Q: What does N12 give for Sc₃Pd₂Zn₇ [C2/m, monoclinic]?
A: The density of states within about 0.4 eV of the Fermi level is 0.780 states/eV per atom.

Task: estimate the RS-DDH result for YScCu₂O₂Se₂ [P4mm, tetragonal].
Answer: calculated widest gap near the Fermi level 2.136 eV and calculated gap between filled and empty levels 2.136 eV

Q: What does MGGAC give for the (001) surface of NbNi4 [Imma] (12.2 Å film)?
A: The work function is 4.86 eV.

Task: estimate the r²SCAN result for a neutral vacancy on the C sublattice (V_C) in K₂MgC₂O₆ [R3̄m, rhombohedral] (supercell size: 44 atoms).
Answer: net spin moment of the cell 4 μB and largest spin moment on one atom 1.219 μB

Q: What does HSEsol give for Ni6MnFe5 [Cm]?
A: The density of states within about 0.4 eV of the Fermi level is 0.338 states/eV per atom, the spin polarisation near the Fermi level is -32.60 % and the largest spin moment on one atom is 3.745 μB.

Task: estimate the r²SCAN result for an O atom occupying a P lattice site (O_P) (6-fold site) in MgFe₆P₄ [P6̄m2, hexagonal] (site fraction 1/12) (remark: doubtful: the cells may be in different spin or electronic states, so their differences needn't come from the stated change).
Answer: density of states within about 0.4 eV of the Fermi level 0.571 states/eV per atom, net spin moment of the cell 23.79 μB and largest spin moment on one atom 2.688 μB

Task: estimate the PET-MAD-S 1.6 (machine-learned potential) result for ordered In₀.₈Al₀.₂P₀.₂As₀.₈ [I4̄m2, tetragonal].
Answer: formation energy -0.42 eV per atom

Q: What does r²SCAN+D3(BJ) give for In3AlAs4 [Amm2]?
A: The calculated widest gap near the Fermi level is 0.652 eV and the calculated gap between filled and empty levels is 0.652 eV.

Q: What does r²SCAN+D3(BJ)-ATM give for the (110) surface of V2Pd3 [I4/mmm] (3.8 Å film)?
A: The work function is 4.48 eV.

Task: estimate the PBEsol+D3 result for Cd₂HgSSe₂ [I4̄m2, tetragonal].
Answer: volume 26.9 Å³ per atom

Task: estimate the r²SCAN result for V₄SO₇ [Cm, monoclinic] (distant dopant pair) (remark: doubtful).
Answer: interaction energy of the pair (negative for attraction) -0.504 eV

Task: estimate the TPSS result for the (001) surface of α-cristobalite BeF₂ [P4₁2₁2, tetragonal] (film thickness 9.9 Å).
Answer: calculated smallest direct gap 7.342 eV

Q: What does HSE06 give for substitutional Bi (Bi_V) in body-centered cubic V (site fraction 1/32)?
A: The substitution energy is -0.38 eV.

Task: estimate the HSE06+D3 result for ordered Bi₂S₀.₅TeSe₁.₅ [Cm, monoclinic].
Answer: density 7.414 g/cm³, mean distance to the nearest neighbour 2.883 Å, lattice constant a 20.10 Å, lattice constant b 4.197 Å, lattice constant c 7.271 Å and β of the conventional cell 96.80 °

Q: What does r²SCAN+rVV10 give for a neutral vacancy on the Zn sublattice (V_Zn) (next to 4 Al, 4 Ta and 4 Zn) in Ta₂Zn₃Al₃ [Pmmm, orthorhombic] (supercell size: 32 atoms)?
A: The density of states within about 0.4 eV of the Fermi level is 0.276 states/eV per atom.

Task: estimate the HISS result for the (010) surface of Ru₃CuAl₈ [Immm, orthorhombic] (film thickness 8.3 Å).
Answer: calculated band gap 0.00 eV

Task: estimate the MS1 result for a neutral vacancy on the Sb sublattice (V_Sb) in Zr₂Ni₄GaSb [P3̄m1, trigonal] (32-atom cell, μ_i = μ_i(pure element)) (remark: doubtful: it includes the strain energy of another functional's geometry).
Answer: formation energy 3.52 eV

Task: estimate the OFR2 result for Si substituting for As in Ba2As [Pnma] (1 in 8) (remark: doubtful: it includes the strain energy of another functional's geometry).
Answer: substitution energy 1.60 eV

Q: What does HSE06 give for a neutral vacancy on the Ti sublattice (V_Ti) (next to 2 C and 4 N) in Ti₃NbC₂N₂ [Cmmm, orthorhombic] (32-atom cell, μ_i = μ_i(pure element)) (remark: doubtful: it includes the strain energy of another functional's geometry)?
A: The formation energy is 4.05 eV.

Q: What does r²SCAN give for a Zn atom occupying a Ga lattice site (Zn_Ga) (site 1 of 2) in CdGa₂Se₂Te₂ [P1, triclinic] (site fraction 1/10)?
A: The lattice constant a is 5.994 Å, the lattice constant b is 5.998 Å, the lattice constant c is 6.983 Å, the mean distance from the doped site to its 4 nearest neighbours is 2.561 Å and the change in volume per atom is -0.528 %.

Task: estimate the rev-vdW-DF2 result for Ta substituting for Bi (site 1 of 3) in nevskite (BiSe) [P-3m1] (1 in 18) (remark: doubtful: it includes the strain energy of another functional's geometry).
Answer: substitution energy 0.78 eV

Task: estimate the r²SCAN result for Na substituting for Al in MgAl2O4 [Cmcm] (25% Na).
Answer: lattice constant a 2.766 Å, lattice constant b 9.433 Å, lattice constant c 9.921 Å, mean distance from the doped site to its 6 nearest neighbours 2.262 Å and change in volume per atom 8.518 %

Q: What does HSE06 give for a Mo atom occupying a Ti lattice site (Mo_Ti) (site 1 of 3) in Ti₅Si [Cmmm, orthorhombic] (site fraction 1/30)?
A: The density of states within about 0.4 eV of the Fermi level is 0.798 states/eV per atom.

Q: What does HSE06 give for Sc₂SbTe [R3̄m, rhombohedral]?
A: The density of states within about 0.2 eV of the Fermi level is 0.418 states/eV per atom and the mean Fermi velocity is 5.983 10⁵ m/s.